DFT results

formula, space group, system, method, remark, result
rhombohedral lanthanum aluminum oxide, "R-3c, no. 167", "manganese interstitial migration, path: the lowest for long-range travel along one line, charge 0", DFT-r2SCAN, "rough, as the host's stress is far from linear; a rival form or path lies close; the supercell may bias an open shell's anisotropy; not checked against measurements", "dE_m/dε for in-plane biaxial strain, (001) plane (ε > 0 in tension) -227 meV/%; minimum strain derivative of the migration barrier over orientations, uniaxial stress along [100] (tensile strain positive) -246 meV/%; upper limit over orientations of the slope of hopping barrier versus tensile strain, uniaxial loading along [100] 46 meV/%"
rutile germanium oxide, "P4_2/mnm, no. 136", "tungsten interstitial migration, path: the lowest for long-range travel along one line, charge +3", DFT-r2SCAN, a rival form or path lies close; the supercell may bias an open shell's anisotropy; not checked against measurements, "dE_m/dε for in-plane biaxial strain, (001) plane (ε > 0 in tension) -128 meV/%; minimum strain derivative of the migration barrier over orientations, uniaxial stress along [100] (tensile strain positive) -48 meV/%; upper limit over orientations of the slope of hopping barrier versus tensile strain, uniaxial loading along [100] -20 meV/%"
hexagonal lanthanum(III) oxide, "P-3m1, no. 164", "boron interstitial migration, path: the lowest for long-range travel within one plane, charge -1", DFT-r2SCAN, a change of spin could lower the barrier; a rival form or path lies close; the supercell may bias an open shell's anisotropy; not checked against measurements, "dE_m/dε for in-plane biaxial strain, (001) plane (ε > 0 in tension) -4 meV/%; minimum strain derivative of the migration barrier over orientations, uniaxial stress along [100] (tensile strain positive) -54 meV/%; upper limit over orientations of the slope of hopping barrier versus tensile strain, uniaxial loading along [100] 52 meV/%"
rutile tin(IV) oxide, -, "silver interstitial migration, path: the lowest for long-range travel along one line, charge +2", DFT-HSE06, the supercell may bias an open shell's anisotropy; not checked against measurements, "dE_m/dε for in-plane biaxial strain, (001) plane (ε > 0 in tension) -6 meV/%; change in migration barrier per unit tensile strain, uniaxial stress along [100] -1 meV/%"
cuprite (dicopper oxide), -, "sulfur interstitial migration, path: the lowest for long-range travel, charge 0", DFT-r2SCAN, a rival form or path lies close; the supercell may bias an open shell's anisotropy; an unconfirmed saddle; depends on the cell's size; not checked against measurements, "strain derivative of the migration barrier for biaxial strain in the (001) plane (tensile positive), minimum over orientations -28 meV/%; strain derivative of the migration barrier for biaxial strain in the (001) plane (tensile positive), maximum over orientations 80 meV/%; minimum strain derivative of the migration barrier over orientations, uniaxial stress along [110] (tensile strain positive) -47 meV/%; upper limit over orientations of the slope of hopping barrier versus tensile strain, uniaxial loading along [110] 35 meV/%"
calcium difluoride, "Fm-3m, no. 225", "cobalt interstitial migration, path: the lowest for long-range travel, charge +1", DFT-r2SCAN, the supercell may bias an open shell's anisotropy; not checked against measurements, "strain derivative of the migration barrier for biaxial strain in the (001) plane (tensile positive), minimum over orientations -127 meV/%; strain derivative of the migration barrier for biaxial strain in the (001) plane (tensile positive), maximum over orientations -90 meV/%; minimum strain derivative of the migration barrier over orientations, uniaxial stress along [110] (tensile strain positive) -112 meV/%; upper limit over orientations of the slope of hopping barrier versus tensile strain, uniaxial loading along [110] 65 meV/%"